Computed values

The (10-10) surface of PtAgBi2 in P-3m1 (7.7 Å film) was studied in optB88-vdW (remark: doubtful), where its work function equals 4.32 eV.